Calculated properties

BiMgO(AsO4) in P-1 was studied in r2SCAN shifted to the HSE06 gap + spin-orbit coupling, where its refractive index at long wavelengths equals 1.91, its electronic permittivity equals 3.65, its refractive index at 589 nm equals 1.96, its birefringence at long wavelengths equals 0.083, its birefringence at 589 nm equals 0.091 and its Abbe number equals 25. Within r2SCAN shifted to the HSE06 gap, NbO(AsO4) in Pna21 is found to have a refractive index at long wavelengths of 1.91, an electronic permittivity of 3.67, a refractive index at 589 nm of 1.97, a birefringence at long wavelengths of 0.085, a birefringence at 589 nm of 0.101 and a Abbe number of 22. Within r2SCAN+rVV10 shifted to the HSE06 gap, SrCaCdAs2 in Cmc21 is found to have a refractive index at long wavelengths of 3.03, an electronic permittivity of 9.17, a refractive index at 589 nm of 3.63, a birefringence at long wavelengths of 0.075, a birefringence at 589 nm of 0.280 and an onset of direct absorption at 1 per μm of 1.52 eV. Within r2SCAN shifted to the HSE06 gap, Li2Cu2PuS4 in C2/m is found to have a refractive index at long wavelengths of 2.93, an electronic permittivity of 8.57, a refractive index at 589 nm of 2.33, a birefringence at long wavelengths of 0.828, a birefringence at 589 nm of 0.356 and an onset of direct absorption at 1 per μm of 1.15 eV. Within r2SCAN+rVV10 shifted to the HSE06 gap, monoclinic SF6 is found to have a refractive index at long wavelengths of 1.40, an electronic permittivity of 1.95, a refractive index at 589 nm of 1.40, a birefringence at long wavelengths of 0.000, a birefringence at 589 nm of 0.000 and a Abbe number of 140. kieserite-type MnSeO4·H2O was studied in r2SCAN+U shifted to the HSE06 gap, where its refractive index at long wavelengths equals 1.70, its electronic permittivity equals 2.90, its refractive index at 589 nm equals 1.73, its birefringence at long wavelengths equals 0.088, its birefringence at 589 nm equals 0.095 and its Abbe number equals 41. Within r2SCAN shifted to the HSE06 gap, K2ZnSi4O10 in P212121 is found to have a refractive index at long wavelengths of 1.53, an electronic permittivity of 2.33, a refractive index at 589 nm of 1.54, a birefringence at long wavelengths of 0.001, a birefringence at 589 nm of 0.001 and a Abbe number of 74. Measurements on CaYAlO4 (I4/mmm) find a refractive index of 1.929 (at 589 nm, greatest principal value). Within r2SCAN shifted to the HSE06 gap, CaYAlO4 in I4mm is found to have a refractive index at long wavelengths of 1.89, an electronic permittivity of 3.57, a refractive index at 589 nm of 1.92, a birefringence at long wavelengths of 0.036, a birefringence at 589 nm of 0.036 and a Abbe number of 50.